crystal	system	theory	remark	result
interstitial B at the Σ9 (221)[1-10] symmetric tilt grain boundary in fluorite CoSi2	0.79 solute atoms per nm²	PBEsol + Landauer transport	the same calculation in r2SCAN missed its lab check on pure metals' clean boundaries; the solute hardly binds there; the solute's site lies off the boundary plane; may not be converged	ΔRA relative to the clean boundary 0.050 fΩ m²; resistance-area product 1.95 fΩ m²
P at the Σ9 (114)[1-10] symmetric tilt grain boundary in fcc Ir	substituting for Ir, 3.19 solute atoms per nm²	LAK + Landauer transport	the same calculation in r2SCAN missed its lab check on pure metals' clean boundaries; a lower structure may exist; may not be converged	ΔRA relative to the clean boundary 0.197 fΩ m²; resistance-area product 0.767 fΩ m²; average probability of electron reflection 60.8 %; Landauer–Büttiker conductance per unit area 0.7929 ×10¹⁵ S/m²
interstitial O at the Σ3 (112)[1-10] symmetric tilt grain boundary in L12 Al3Sc	1.22 solute atoms per nm²	PBEsol + Landauer transport	the same calculation in r2SCAN missed its lab check on pure metals' clean boundaries; may not be converged	ΔRA relative to the clean boundary 0.020 fΩ m²; resistance-area product 1.76 fΩ m²; average probability of electron reflection 49.8 %; Landauer–Büttiker conductance per unit area 0.2833 ×10¹⁵ S/m²
Ag on the Al site at the Σ3 (111)[1-10] symmetric tilt grain boundary of CsCl-type NiAl	7.04 solute atoms per nm²	r2SCAN + Landauer transport	this method missed its lab check on pure metals' clean boundaries; may not be converged	ΔRA relative to the clean boundary 0.125 fΩ m²; resistance-area product 0.825 fΩ m²; average probability of electron reflection 47.1 %; Landauer–Büttiker conductance per unit area 0.5712 ×10¹⁵ S/m²
Σ7(321)[-111] symmetric tilt GB of CsCl-type RuAl with P replacing Ru	1.0 solute atoms per nm²	r2SCAN + Landauer transport	this method missed its lab check on pure metals' clean boundaries; may not be converged	ΔRA relative to the clean boundary 0.2 fΩ m²; resistance-area product 1.32 fΩ m²; average probability of electron reflection 64.4 %; Landauer–Büttiker conductance per unit area 0.4869 ×10¹⁵ S/m²
Sn-for-Cu substitution at the (211) twin boundary in θ-CuAl<sub>2</sub>	2.71 solute atoms per nm²	r2SCAN + Landauer transport	this method missed its lab check on pure metals' clean boundaries; may include another fault beside the boundary; a lower, rearranged form isn't counted; may not be converged	ΔRA relative to the clean boundary 0.148 fΩ m²; resistance-area product 1.06 fΩ m²; average probability of electron reflection 50.3 %; Landauer–Büttiker conductance per unit area 0.4732 ×10¹⁵ S/m²
F at the (114)[1-10] Σ9 STGB of bcc W	interstitial, 2.35 solute atoms per nm²	PBEsol + Landauer transport	the same calculation in r2SCAN missed its lab check on pure metals' clean boundaries; the functionals differ widely on the added resistance; may not be converged	ΔRA relative to the clean boundary 0.32 fΩ m²; resistance-area product 1.55 fΩ m²; average probability of electron reflection 59.5 %; Landauer–Büttiker conductance per unit area 0.3849 ×10¹⁵ S/m²
H at the Σ27 (115)[1-10] symmetric tilt grain boundary in fcc Cu	interstitial, 1.0 solute atoms per nm²	LAK + Landauer transport	the same calculation in r2SCAN missed its lab check on pure metals' clean boundaries; may depend on the cell's size; may not be converged; the boundary changed form in its last relaxation	ΔRA relative to the clean boundary 0.025 fΩ m²; resistance-area product 0.150 fΩ m²; average probability of electron reflection 14.4 %; Landauer–Büttiker conductance per unit area 0.9641 ×10¹⁵ S/m²
Mo on Ti sites of the (131) twin boundary in the C54 polymorph of TiSi<sub>2</sub>	2.74 solute atoms per nm², with a the shortest axis and c the longest	PBEsol + Landauer transport	the same calculation in r2SCAN missed its lab check on pure metals' clean boundaries; the solute hardly binds there; the solute's site lies off the boundary plane; may not be converged	ΔRA relative to the clean boundary 0.7 fΩ m²; resistance-area product 2.62 fΩ m²; average probability of electron reflection 62.0 %; Landauer–Büttiker conductance per unit area 0.2368 ×10¹⁵ S/m²